First-principles data

Br-covered Si(100)-p(2×1) with all dimers doubly occupied (one Br per dimer Si), surface Br atom (bonded to In of the adsorbate; 3.0 Å above the adsorbate-free surface's top heavy atom) beside reacted InMe3 (split into C2H6BrIn (with Br from the slab, with no bond to the surface) and CH3 (on Si)), θ = 0.85 nm⁻² | r2SCAN ΔSCF on r2SCAN+rVV10 geometries (remark: its lab check passed, but had no case like this; other products may be lower) | Br 3d5/2 binding energy (referenced to the vacuum level of the adsorbate-free surface, calibrated to one measured line): 73.37 eV
the gas-phase dissociative electron attachment e⁻ + SeMe(OtBu) → Se(OtBu) + CH3⁻ | B2GP-PLYP-D3(BJ)//ωB97X-D3(BJ) (remark: not checked against measurements) | minimum energy thermochemically required for the reaction at 0 K: 2.47 eV